First-principles data

[rev-vdW-DF2] isolated nickel adatom on an unsupported 2H-MoTe₂ monolayer (remark: the same atoms are lower as another defect; not checked against measurements): binding energy of the free neutral atom to the sheet (positive if bound) = 3.11 eV
[ωB97M-V/SMD//B3LYP-D4] third intermediate in the aqueous oxidation of the Si-Si bond of SiF3-SiH3 (a cluster model of silicon) by HO2⁻, 3 further explicit waters, etchant at 1 mol/L, multistep oxidation; at this point: adduct: WBI of the Si–Si bond to the leaving group = 0.81, IAO net charge q(Si) of the central atom = 1.63 e, leaving Si atom charge (IAO) = 0.24 e